Computed values

Measurements on Cr4KO8 (I4/m) find a saturation moment per atom of 0.68 μB. Calculations on hollandite-type Cr$_{4}$KO$_{8}$ with r2SCAN+U yield a net magnetization of 0.75 T and a spin polarisation at the Fermi level of 100 %.